At the r2SCAN meta-GGA level, Ga3Al5N8 (space group P1) (P1 atomic arrangement with 58% mixed pairs) shows a volume of 10.8 Å³/atom.
According to HSE06 hybrid DFT, Sr2CaBi2 (space group Cmc21) (+1% biaxial strain in the (001) plane) has a calculated band gap of 0.59 eV.
At the MS2 level, MgZn4S4Te (space group I-4m2) (constrained to the MgCd4S4Te lattice) shows a mean electron effective mass of 0.15 m_e.
According to r2SCAN meta-GGA, Mg3BN3 (space group P4/mmm) (remark: doubtful) has a hole mass (harmonic mean over directions) of 0.821 m_e.
At the DFT (PBEsol) level, CuFeCoSnGe (space group Pmma) (spiral order, spins rotating in 90° steps) shows a calculated band gap of 0.00 eV.
According to rev-vdW-DF2, Se2S (space group P1) ((001)-plane biaxial strain: -3.6%) has a calculated band gap of 0.73 eV.
At the DFT-LDA level, TaMnIr2 (space group P4/mmm) (spiral order, spins rotating in 120° steps) (remark: doubtful) shows a net magnetic moment of 0.00 μB/atom.
At the DFT-LDA level, Fe2BC3 (space group Fmm2) shows a density of states within about 0.4 eV of the Fermi level of 0.562 states/eV per atom, a spin polarisation near the Fermi level of -21.58 % and a largest spin moment on one atom of 1.899 μB.
According to TPSSh, NaMnBi (space group P4/nmm) has a calculated band gap of 1.17 eV.
According to HSE06 hybrid DFT, PdLi8 (space group I4/mmm) has a density of states within about 0.2 eV of the Fermi level of 0.311 states/eV per atom.
At the r2SCAN meta-GGA level, CoPt2Ni3 (space group Pmmm) (external pressure of 4 GPa) shows a density of states within about 0.2 eV of the Fermi level of 0.959 states/eV per atom, a spin polarisation near the Fermi level of -62.59 % and a largest spin moment on one atom of 2.045 μB.
At the r2SCAN meta-GGA level, Nb5Mn (space group P4/mmm) shows a lattice constant a of 3.196 Å, a lattice constant c of 9.821 Å, a density of 8.597 g/cm³ and a mean distance to the nearest neighbour of 2.760 Å.